Computed values

* Bi3SbO2S4 in Cm, at 4.5 GPa: r²SCAN (remark: doubtful) hole eff. mass (directional harmonic avg.) 0.974 m₀
* BaSr3SeTe3 in Amm2, +1% biaxial strain in the (010) plane: GGA-PBEsol hole eff. mass (directional harmonic avg.) 0.372 m₀, strain energy 2.029 meV per atom, mean in-plane stress σ∥ (positive = tensile) 0.900 GPa
* TlMgBiI6 in P312: GGA-PBEsol (remark: doubtful) hole eff. mass (directional harmonic avg.) 0.763 m₀
* high-pressure clinoenstatite (MgSiO3) in C2/c, +1.8% shear strain between [001] and [010]: TASK (remark: doubtful) hole eff. mass (directional harmonic avg.) 2.898 m₀
* C10H8Br2Cl2P2Pt in P-1: r²SCAN (remark: doubtful) hole eff. mass (directional harmonic avg.) 5.500 m₀
* SrO2 in C2/c, +2.25% shear strain between [010] and [001]: GLLB-SC (remark: doubtful: the differences between the cells may be largely numerical noise or rounding) hole eff. mass (directional harmonic avg.) 2.208 m₀
* Mg4MnCd3S4Te4 in Cm, +4.5% uniaxial strain along [010], other dimensions held: GGA-PBEsol (remark: doubtful) hole eff. mass (directional harmonic avg.) 0.480 m₀
* Mg2SnSiAs4 in I-4: GLLB-SC hole eff. mass (directional harmonic avg.) 0.372 m₀
* Rb2MoOCl5 in I4mm, +2% biaxial strain in the (110) plane, other dimensions held: r²SCAN (remark: doubtful) hole eff. mass (directional harmonic avg.) 2.461 m₀
* BaCaHf2O6 in Amm2: mBJ (remark: doubtful) hole eff. mass (directional harmonic avg.) 1.971 m₀
* WMo2S6, two-dimensional crystal: GFN1-xTB (tight binding) hole eff. mass (directional harmonic avg.) 1.455 m₀
* gallium(II) sulfide in R-3m: rSCAN hole eff. mass (directional harmonic avg.) 0.521 m₀